the reaction RuO(OH)* → RuO* + OH* on Ru/Si-terminated CsCl-type RuSi(110) / rev-vdW-DF2 (remark: this method missed its lab check) / forward barrier Ea,fwd, referenced to the adsorbed reactant 0.85 eV
a-HfO2 with a surface OH coverage of 6.7 per nm², methoxo(methyl)bis(methylcyclopentadienyl)hafnium adsorbed on a full inhibitor layer of acetylacetone (enol) (bound by Hacac + OH* → C5H7O2* + H2O; 3.3 per nm²), less one molecule per cell,, 1.19 nm² of surface per supercell / optB88-vdW//r2SCAN+rVV10 (remark: not checked against measurements; one patch of a glass that a learned potential made) / E_ads of the molecule (negative = bound) -1.12 eV
a-Si3N4 with 4.3 NH2/nm² and 4.3 NH/nm², FC6H4NH2 adsorbed, 1.16 nm² of surface per supercell / HSE06-D3(BJ)//r2SCAN+rVV10 (remark: not checked against measurements; one patch of a glass that a learned potential made; the reference surface relaxed to a lower form; the slab has a lower form) / E_ads of the molecule (negative = bound) -0.99 eV
*CCHO + *O → *CCO + *OH on Mo(111) / harmonic transition-state theory on optB88-vdW//rev-vdW-DF2 (remark: the same calculation in rev-vdW-DF2 missed its lab check on barriers) / log10 of the forward reaction rate per site in s⁻¹ at unit coverages and 200 °C -0.8 / log10 of the forward reaction rate per site in s⁻¹ at unit coverages and 300 °C 1.6 / log10 of the forward reaction rate per site in s⁻¹ at unit coverages and 400 °C 3.2 / log10(k_rev/s⁻¹) at 300 °C, per site at unit coverages 4.6
ZrCl4(ads) on a-InGaZnO4, OH site density 6.9 /nm², non-dissociative adsorption, θ = 0.86 nm⁻² / HSE06-D3//r2SCAN+rVV10 (remark: not checked against measurements; one small patch, and a learned potential made the glass; the surface is metastable, as it has a lower form; a bond of the surface opens) / energy of adsorption, negative when adsorption is favorable -3.13 eV
gas-phase reaction Ru(PhEt)(dmbd) → Ru(dmbd) + PhEt, PhEt: ethylbenzene, dmbd: 2,3-dimethylbutadiene / a collision-limit estimate on ωB97M-V//PBE0-D3(BJ) (remark: not checked against measurements; unsure, as CCSD(T) disagrees) / log₁₀ of the upper-bound high-pressure-limit rate coefficient in s⁻¹ at 200 °C -13.0 / log₁₀ of the upper-bound high-pressure-limit rate coefficient in s⁻¹ at 300 °C -7.1 / log₁₀ of the upper-bound high-pressure-limit rate coefficient in s⁻¹ at 400 °C -3.0
diffusion of the Al vacancy along the Σ5 (210)[001] symmetric tilt grain boundary in CsCl-type RuAl / DFT (r2SCAN) (remark: not checked against measurements; not relaxed in its magnetic state) / energy of the defect at the boundary minus that of the same defect in bulk RuAl -1.03 eV
trisilylamine adsorbed on hydroxylated anatase TiO2(001), with 4.7 terminal OH per nm², non-dissociative adsorption, θ = 0.78 nm⁻² / RPBE-D3//r2SCAN+rVV10 (remark: not checked against measurements; the real surface's reconstruction is left out) / energy of adsorption, negative when adsorption is favorable -0.35 eV
a free-standing (111) film of 2 cation layers cut from non-polar orthorhombic (Pbcn) Hf0.5Zr0.5O2, indexed on a 4.9 × 5.7 × 5.2 Å cell, Hf and Zr in alternate planes, bare / r2SCAN+rVV10 (remark: not checked against measurements; the film left that phase as it relaxed, and what it became depends on the search; the k-mesh can miss a band edge) / average ionization potential of the two surfaces 7.19 eV / average electron affinity (EA) of the top and bottom surfaces 2.62 eV / theoretical energy band gap (counting any surface states) 4.56 eV
aqueous-phase deprotonation reaction [Zn(C2H3N3)(H2O)5]²⁺ → [Zn(C2H2N3)(H2O)5]⁺ + H⁺, ligand, in any protonation state: 1,2,4-triazole / DLPNO-CCSD(T)/CBS//B3LYP-D4 plus ωB97M-V/SMD solvation with no outer waters and a literature proton hydration energy (remark: the same calculation in ωB97M-V/SMD missed its lab check; the method's mean absolute error on like measurements is 4.4 log units) / pK_a at 25 °C 7.5
amorphous In-Ga mixed oxide with a molar In-to-Ga ratio of 1:5, O atom (bonded to 2 In and 1 Ga; 3.04 Å from the defect) at interstitial H (charge -1; as H on metal; nearest metals Ga at 1.6 Å, Ga at 2.0 Å, Ga at 2.4 Å, In at 3.1 Å and Ga at 3.2 Å) / LAK on r2SCAN geometries (remark: such values missed their lab check; a learned potential made the glass; usually not the lowest form at this charge) / ¹⁷O NMR quadrupolar coupling parameter C_Q 4.71 MHz
an N vacancy near the interface of Si3N4 on Si(001), 0.3 Å into the amorphous Si3N4 from interface 1, at a site bonded to 3 Si / DFT (r2SCAN) (remark: one site in one model; a nearby site is lower; a lower state of another sort isn't counted; the carrier is trapped on other atoms nearby; the defect moves or rebonds away from this site; not converged with the cell's size; the same calculation in HSE06 missed its lab check) / effective correlation energy U_eff at charge state 0 0.55 eV
Y-O bond breaking by aqueous HF/H3O⁺ etchant in the Y(OH)2(H2O)-OSi(OH)3 cluster model of Y silicate, 3 more waters included explicitly, 1 mol dm⁻³ etchant with its components already associated, metal first takes up the new ligand / r2SCAN-D4/SMD//B3LYP-D4 (remark: this method missed its lab check; the metal has fewer neighbors than in many solids, so may react far more easily than its film; the metal may hold too few waters; ωB97M-V's barriers on metals are below measured ones; forms with a further bridge, which can be much lower, were left out) / overall free-energy barrier ΔG‡ (25 °C, largest climb from the reactants or any earlier minimum) 45.9 kJ/mol / decadic logarithm of the Eyring–Polanyi rate per bond in s⁻¹ at 25 °C with the pre-formed etchant complex at 1 mol dm⁻³ 4.8
clean (100) surface of germanium with p(2×2) ordering of buckled dimers, N atom (bonded to 2 C and Si, and to Ge of the surface) of intact adsorbed SiMe3(NMe2), 0.78 nm⁻² coverage / PBEsol ΔSCF on r2SCAN+rVV10 geometries (remark: not checked against measurements) / N 1s binding energy shift vs. N bound to 2 C and Si in gas-phase DMATMS 0.78 eV
Ru(C6H6)(chd) adsorbed on Ru(10-15), chd: 1,3-cyclohexadiene / optB88-vdW//rev-vdW-DF2 (remark: the same calculation in rev-vdW-DF2 missed its lab check on binding energies; some starts fell apart, so it may be short-lived) / ΔG_ads (harmonic approximation, 200 °C, 10 Pa) -2.49 eV / ΔG_ads (harmonic approximation, 300 °C, 10 Pa) -2.19 eV / ΔG_ads (harmonic approximation, 400 °C, 10 Pa) -1.90 eV
rock salt titanium(IV) carbide (space group Fm-3m), substitutional Ir on the Ti site (Ir_Ti) / DFT-PBEsol (remark: not checked against measurements) / relaxation volume ΔV_rel -0.4 Å³ / rate of change of formation energy with (001) in-plane biaxial tensile strain 11 meV/% / strain derivative of the defect formation energy under uniaxial tension along [100] 4 meV/%
gas-phase reaction Ti(OtBu)4 + NH3 → Ti(NH2)(OtBu)3 + tBuOH / r2SCAN-D4//PBE0-D3(BJ) (remark: not checked against measurements; the saddle lies below the separated products; the barrier from the reactants' complex may be much higher) / one-step activation enthalpy at 298 K relative to the separated reactants 57.1 kJ/mol
tetragonal HfO2 in P42/nmc with Ta at 12.5% of the cation sites and cation vacancies at 3.12% of the cation sites for charge neutrality, fully relaxed, single Hf27Ta4O64 SQS / DFT (r2SCAN) (remark: the same calculation in r2SCAN+rVV10 missed its lab check; the tetragonal cell is distorted, and is tetragonal only on average; linear only in small fields) / mean static k value at fixed strain 50.3 / smallest principal static relative permittivity, strain-clamped 21.7 / intermediate principal static κ at fixed strain 41.9 / maximum principal static dielectric constant, strain-clamped 87.4
amorphous Al2O3 with 7.2 OH nm⁻² after the reaction O-H* + MoOCl4 → O-MoOCl3* + HCl, H2 adsorbed, 1.11 nm² of surface per supercell / r2SCAN+rVV10 (remark: not checked against measurements; one patch of a glass that a learned potential made; the slab has a lower form) / E_ads of the molecule (negative = bound) -0.13 eV
clean AlAs(110), band of the skeletal bend at C bonded to As and three C (mixed with the rock of CH3 bonded to C; the 3rd highest in wavenumber of 3 such; 2 modes per cell) at the reacting site after the step AsH2C(CH3)3(g) → AsHC(CH3)3* + H* (at two bonded surface atoms (bare Al and bare As)), 1.4 nm² cell / rev-vdW-DF2 (remark: not checked against measurements; the product may have lower forms) / IR intensity per cell with the field normal to the surface 0.0 km/mol
bare wurtzite ZnO(10-10), ordered monolayer of the thiol C8H18S (R-SH → RS* + H*, R = octyl, H* on a surface anion) / rev-vdW-DF2 (remark: not checked against measurements; a small difference, which magnifies errors) / reaction energy per additional molecule as coverage goes from 2.98 to 3.98 nm⁻² (negative if favourable) -2.2 eV / reaction energy per additional molecule as coverage goes from 3.98 to 4.47 nm⁻² (negative if favourable) -1.7 eV
abstraction reaction GeCl4 + H → GeCl3 + HCl in the gas phase / PBE0-D3(BJ)//ωB97X-D3(BJ) (remark: the same calculation in ωB97M-V missed its lab check on activation energies) / enthalpy barrier at 298 K with respect to the free reactants on the doublet potential energy surface 24.3 kJ/mol
one Bi atom on free-standing monolayer 1H-MoSe2 with two Se vacancies, one in each face and as close as they can be / rev-vdW-DF2 on r2SCAN+rVV10 geometries (remark: not checked against measurements) / barrier to cross the sheet from its landing position 2.55 eV
2×1-reconstructed Si(100) with both atoms of each dimer terminated by one Cl apiece, reaction Cl* + SiH3Me → H* + SiH2MeCl (SiH3Me = methylsilane), 1.18 nm² of surface per supercell / HSE06-D3(BJ)//r2SCAN+rVV10 (remark: r2SCAN+rVV10 missed its lab check on barriers) / reaction barrier from the adsorbed state 1.44 eV / ETS − E(separated reactants) 1.21 eV